First-principles data

Calculations on Cs2AgAuTiS4 in C222 (at 0.5 GPa) with r²SCAN+SOC yield a theoretical direct gap Eg,dir of 1.998 eV.

Experiment gives Ca2Nb2O7 (P21) a refractive index of 2.16 (single crystal, middle principal value). With HSE06+BSE, we obtain for calcium pyroniobate in C2/m an EB of the lowest-lying direct exciton of 1.585 eV, a lowest bright exciton energy of 4.348 eV and a 589 nm refractive index with excitonic contributions included of 1.976.

Calculations on YSc₂Ga₃N₆ in P3̄m1 with rVV10 yield a theoretical direct gap Eg,dir of 0.869 eV.

Calculations on SrYAg₂ in P4/mmm with r²SCAN yield a basal-plane ρe-ph at 300 K of 19.43 μΩ cm, a c-axis ρe-ph at 300 K of 25.18 μΩ cm, an electron-phonon interaction constant lambda of 0.435 and an electron mean free path at 300 K of 6.244 nm.

With PBEsol, we obtain for ordered FeAl₁.₅Ga₀.₅ in C2 (-0.5% biaxial strain in the (001) plane) (remark: without LO-TO splitting) a highest Γ-point phonon frequency of 487 cm^-1.

Calculations on MnCo₂Al₃ in Cmmm with HISS (remark: not the ground state) yield a mean density of states in a window of roughly ±0.4 eV centred on EF of 0.267 states/eV per atom and a maximum site-projected spin moment of 3.830 μ_B.

With SOGGA, we obtain for NaHfZrN₃ in C2/m (remark: doubtful) a mh* (harmonic average over directions) of 0.463 m0.

Calculations on Fe₆BSi₂ in P6̄2m with HISS yield a magnetization M of 1.67 μB/atom.